* andalusite (Al$_{2}$O$_{5}$Si): PBEsol enthalpy of formation -3.1 eV per atom; vs observed: formation enthalpy -2590 kJ/mol (andalusite, 298 K)
* WSeS in C2/m, Br substituting for S (site 1 of 2), 1 in 8: r2SCAN+rVV10 (remark: doubtful: it includes the strain energy of another functional's geometry) ΔE$_{sub}$ 2.1 eV
* TiCrC2 in R-3m, (11-20) surface, 8.8 Å film: LDA (remark: doubtful) E$_{vac}$ − E$_{F}$ 4.5 eV
* Zn4Zr2SiGeN8 in P1: HSE06 calculated electronic band gap 3.6 eV
* F$_{2}$N$_{2}$SiZr(010) surface in Fdd2, slab thickness = 7.4 Å: PBEsol calculated electronic band gap 2.7 eV
* Ba$_{6}$BiGaO$_{2}$ in P4/mmm: SevenNet-l3i5 (machine-learned potential) elastic stiffness coefficient c$_{44}$ 12.07 GPa, polycrystalline Poisson's ratio ν (Hill average) 0.313, polycrystalline longitudinal sound velocity 2.886 km/s, polycrystalline shear wave velocity 1.504 km/s, Debye temperature from elastic constants 154.7 K
* InGa3Te2Se2 in P3m1, neutral Ga-on-Te antisite (next to 3 Ga), 32-atom cell: PBE+D3(BJ) (remark: doubtful: the moment doesn't fit the electron count, so bands are partly filled on this k-mesh) total magnetic moment per cell 0.708 μ_B, largest local spin magnetic moment μ$_{spin}$ 0.083 μ_B
* GeMgO$_{3}$ ilmenite(11-20) surface, slab thickness = 9.9 Å: rigid-ion Morse (force field) surface energy γ 1.9 J/m2
* CaNiZnP<sub>2</sub> in I-4m2: PBE electronic DOS in a window of about ±0.2 eV centered on the Fermi energy 0.452 states/eV per atom
* ordered Mg$_{0.5}$Zn$_{0.5}$Te(11-20) surface in P3m1, slab thickness = 11.2 Å: PBE0@PBE calculated minimum direct band gap 3.463 eV
* LiNaNb$_{2}$O$_{6}$ in R3, F on the O site (4-fold site), 1 out of 24: r²SCAN a 5.356 Å, unit-cell parameter c 13.83 Å, average nearest-neighbor distance at the 4-coordinate dopant site 2.241 Å, relative variation of the volume per atom 0.474 %
* Heusler Fe$_{2}$SnTi in Fm-3m: PBE electronic DOS in a window of about ±0.4 eV centered on the Fermi energy 0.366 states/eV per atom